When the gas-phase reaction SiCl3(OAc) → SiCl3 + OAc is calculated with PBE0-D3(BJ) (remark: not checked against measurements), the BDE_298 is 452.6 kJ/mol and the reaction entropy change at 298 K, 1 bar is 192 J/(mol K).

We ran GGA-PBEsol on tetragonal (P42/nmc) ZrO2 doped with 6.25 at.% Ce (cation basis) (polar-phase (001) in-plane lattice, ε_∥ = 0%, this phase in its lowest-energy epitaxial orientation, single quasirandom Zr30Ce2O64 supercell) (remark: the same calculation in r2SCAN+rVV10 missed its lab check) and found that its mean static relative permittivity at constant strain is 55.9, its static ε^S_33 in the film frame, with the fourfold axis in the film plane is 73.0, its lowest principal static dielectric constant at constant strain is 20.4, its intermediate principal static dielectric constant at constant strain is 73.0 and its highest principal static k value at fixed strain is 74.2.

We ran rev-vdW-DF2 on the elementary step CCH2CH2CCCH2CHC* → CCH2CH2C* + CCH2CHC* on Ir(211) at an O precoverage of 3.7 nm⁻² (periodic surface cell of 1.09 square nanometres) (remark: this method missed its lab check on clean surfaces' barriers; the layer rearranges into a higher form than its reference, and a lower one may exist) and found that its forward activation barrier from the adsorbed reactant is 0.91 eV.

We ran HSE on an O vacancy near the interface of SiO2 on the polar faces of 4H-SiC (5.0 Å into the amorphous SiO2 from interface 1, the Si face, (0001), of 4H-SiC against SiO2, at a site bonded to 2 Si) (remark: one site in one model; this method missed its lab check) and found that its isotropic 29Si hyperfine parameter at the most spin-polarized atom in charge state +1 is -390.4 MHz.

We ran r2SCAN+rVV10 on layered hexagonal (held flat) GaN with Zn on 8.33% of the cation sites and Ta on 4.17% of the cation sites (stress-free, one quasi-random Ga42Zn4Ta2N48 cell) and found that its ECN of N is 3.5 and its average bond length of N is 1.945 Å.

We ran rev-vdW-DF2 on r2SCAN+rVV10 geometries on the reaction Si-O + H2O → Si-OH + H-O of one molecule with one Si-O bond in porous methylated silica glass (SiCOH) containing two CH3 groups per three Si (modeled by Si27C18O45H54) (at one 1.63 Å bond in a bridge with Si–O–Si angle 160°, chosen for an energetically low product, nearest neighbours 3 O and 1 C for the attacked Si and 2 Si for the leaving O) (remark: the same calculation in r2SCAN+rVV10 missed its lab check on reaction energies; the glass is a bond-switching model) and found that its overall reaction energy from the free gas molecule and guest-free glass to the product (negative if downhill) is -0.37 eV.

When an O atom (bonded to 1 In and 3 Zn; to 3 Zn without the defect; 3.25 Å from the defect) at interstitial H (charge -1; as a hydroxyl; nearest metals Zn at 2.4 Å, Ga at 2.6 Å, In at 2.6 Å, In at 2.7 Å and Ga at 2.9 Å) in low-density a-InGaZnO4 (ρ = 5.24 g/cm³) is calculated with LAK on r2SCAN geometries (remark: such values missed their lab check; a learned potential made the glass; metals trap two of the electrons, and in HSE06 such forms are almost never as stable as charge +1), the ¹⁷O quadrupolar coupling constant C_Q is 1.11 MHz.

We ran CCSD(T)//ωB97X-D3(BJ) on the gas-phase ion-pair formation e⁻ + TeCl(NH2) → Te(NH2)⁺ + Cl⁻ + e⁻ (remark: not checked against measurements; a ground state's spin is unsure) and found that its thermochemical onset at 0 K is 7.36 eV.

We ran transition-state theory on RPBE with r2SCAN+rVV10's prefactor on a single Cu adatom on W(110) with 0.25 ML Au substituted into the top layer (remark: not checked against measurements; the added element's arrangement is assumed; the prefactor is assumed, and may be tenfold off) and found that its per-path rate constant for adatom exchange with a surface atom at 25 °C is 370000 s⁻¹, its per-path rate constant for adatom exchange with a surface atom at 100 °C is 8.5e+06 s⁻¹, its per-path rate constant for adatom exchange with a surface atom at 250 °C is 3e+08 s⁻¹ and its per-path rate constant for adatom exchange with a surface atom at 400 °C is 2.1e+09 s⁻¹.

When a free-standing (0001) film of 4 cation layers cut from layered hexagonal (P63/mmc) GaN (indexed on a 3.3 × 3.3 × 4.7 Å cell, bare) is calculated with r2SCAN+rVV10 (remark: not checked against measurements), the ⟨M–N⟩ bond length of 4-coordinated N at the higher-vacuum-level termination is 2.01 Å and the mean Bader charge on N atoms coordinated to 4 cations on the higher-vacuum-level face is -1.61 e.

When the aqueous-phase attack of the OH⁻ ion that cleaves the Si–N bond of Si(NH2)2F-NH2 (a cluster representing silicon nitride) (1 M etchant, 3 more waters treated explicitly, associative channel) is calculated with r2SCAN-D4/SMD//B3LYP-D4 (remark: this method missed its lab check), the Gibbs free energy change from the separated reactants to the fourth intermediate (an adduct) at 25 °C is -12.6 kJ/mol and the free energy of the product complex with respect to the isolated reactants at 25 °C is -47.1 kJ/mol.

When the reaction Si-O + HBr → Si-Br + H-O of one molecule with one Si-O bond in glassy SiO2 (representative scissile bond of 1.6 Å, attacked Si center 4-fold coordinated by O, departing O 2-fold by Si with a bond angle of 165°) is calculated with transition-state theory on r2SCAN+rVV10 (remark: not checked against measurements; a learned potential made the glass; the attacked bond doesn't fully break; no tunnelling or back reaction), the log10 prefactor (s⁻¹, incl. ZPE term, 900 °C) is 11.7.

We ran optB88-vdW//rev-vdW-DF2 on RuOF4 on the (0001) surface of ruthenium (remark: the same calculation in rev-vdW-DF2 missed its lab check on binding energies) and found that its harmonic-oscillator adsorption free energy at 10 Pa, 200 °C is -3.35 eV, its harmonic-oscillator adsorption free energy at 10 Pa, 300 °C is -3.08 eV and its harmonic-oscillator adsorption free energy at 10 Pa, 400 °C is -2.82 eV.

When a Ga atom (in C4H10Ga; bonded to 2 C, and to 2 O of the surface) of the adsorbed product of the step O-H* + GaEt3 → O-GaEt2* + C2H6 on hydroxylated wurtzite ZnO(0001), with 5.6 bridging OH per nm² (coverage 0.92 per nm²) is calculated with PBEsol ΔSCF on r2SCAN+rVV10 geometries (remark: its lab check passed, but had no case like this; the slab has an unscreened polarization field; the slab's own field lowers the top's lines by roughly 0.2 eV against the substrate's; its calibration, in a metal, may not carry over; the product may have lower forms), the Ga 2p3/2 XPS binding energy referred to the vacuum level of the surface before adsorption and calibrated to a single measured peak is 1119.50 eV.

We ran r2SCAN+rVV10 on the reaction Si3H8(g) → SiH(SiH3)2* + H* (dissociative adsorption) at neighbouring atoms of two dimers in one row (bare Si and bare Si) on otherwise H-covered Si(001) with a (2×1) reconstruction (2.36 nm² simulation cell) (remark: the saddle may be that of another motion) and found that its change in activation energy on including ZPE, with the adsorbed state as the initial state is -0.03 eV and its ΔE_ZPE of the TS with respect to the separated reactants is -0.02 eV.

When an O atom (bonded to 2 In and 2 Zn; 3.52 Å from the defect) at an O vacancy (charge 0; the missing O was bonded to 2 In and 2 Zn; nearest metals Zn at 1.6 Å, In at 1.7 Å, In at 2.4 Å, Zn at 2.4 Å and Zn at 3.7 Å) in In-Ga-Zn oxide (amorphous, 2:1:3 metal atomic ratio) is calculated with r²SCAN (remark: such values missed their lab check; a learned potential made the glass; the sign means little, as η is near 1), the ¹⁷O quadrupolar coupling constant C_Q is -1.97 MHz and the η_Q is 0.93.